Formula & Space group & Theory & DOS(E_F) [per eV per atom] \\
\hline
FePd4V & P4/mmm & r²SCAN & 0.71 \\
GaHfNb & P4/nmm & r²SCAN & 0.73 \\
Au4Ba2InSi3 & P-4m2 & r²SCAN & 0.42 \\
CaCoO8P2 & C2/m & r²SCAN+U & 0.25 \\
B2Co2Tb & I4/mmm & r²SCAN & 0.29 \\
La2MgPd & P4/mmm & r²SCAN & 0.81 \\
AgSbTeSe & Cm & r²SCAN+rVV10 & 0.018 \\
MgPt2Sr8 & C2/m & r²SCAN & 0.87 \\
Ag3Ba6Pd & P21/c & r²SCAN & 0.63 \\
Cu2SbY2 & P4/mbm & r²SCAN & 0.54 \\
Pb13Rh4Sr3 & Pm-3n & r²SCAN & 0.46 \\
Ba3LaO9Sn2 & P-3m1 & r²SCAN & 0.51 \\
Ag3Ga4 & P-1 & r²SCAN & 0.28 \\
Mg5Rh6Sb & Immm & r²SCAN & 0.30 \\
Al3CuHf2 & R-3m & r²SCAN & 0.58 \\
ZnAl5 & Amm2 & r²SCAN & 0.37 \\
InMg3 & Pmmm & r²SCAN & 0.35 \\
CaCu6Mg6 & Immm & r²SCAN & 0.40 \\
BiGa2In4 & Cmmm & r²SCAN & 0.43 \\
NbP2Si2Ti & P4mm & r²SCAN & 0.27 \\
Al10Ta & Fd-3m & r²SCAN & 0.37 \\
FeCo2 & Cmcm & r²SCAN & 0.69 \\
Ag3La2Sr & P4/mmm & r²SCAN & 0.79 \\
AgCu3Sc4 & Pmmm & r²SCAN & 0.64 \\
B4Ir3Mg & Cmcm & r²SCAN & 0.17 \\
Al3Mg2Pd & P63/mmc & r²SCAN & 0.26 \\
AgPd3Si4Y2 & P-4m2 & r²SCAN & 0.33 \\
In3Pt4SbSr2 & P-4m2 & r²SCAN & 0.34 \\
AlMnZr & Imma & r²SCAN & 0.68 \\
CoGeY2 & Amm2 & r²SCAN & 0.61 \\
europium iron arsenide & I4/mmm & r²SCAN & 0.23 \\
CaCu6Ga3O21Sr6Y2 & Cc & r²SCAN & 0.091 \\